compound, symmetry, theory, computed SOC-corrected minimum direct gap [eV]
Tl2CuRhF6 (thallium copper rhodium fluoride), Fm-3m, r2SCAN meta-GGA, 0.81
PaLi2SbO6, R-3, r2SCAN meta-GGA, 3.38
ordered Hg0.2Cd0.8Se, P3m1, r2SCAN+rVV10, 0.36
BaHfSe3 (barium hafnium selenide), C2/c, r2SCAN+rVV10, 0.05
Ca2BiF (calcium bismuth fluoride), P2_1/c, r2SCAN+rVV10, 1.12
SrAuScTe3, Cmcm, r2SCAN+rVV10, 0.45
RaYAgTe3 (radium yttrium silver telluride), Cmcm, r2SCAN+rVV10, 1.21
LiSiH6I, P1, r2SCAN+rVV10, 5.12
Pb(XeF2)3(AsF6)2, C2/m, r2SCAN+rVV10, 3.23
Rb2AuBr7, I4/mmm, r2SCAN+rVV10, 1.31
RbCaSbCl6, P312, r2SCAN+rVV10, 3.48
GaSbO3, R-3, r2SCAN+rVV10, 3.61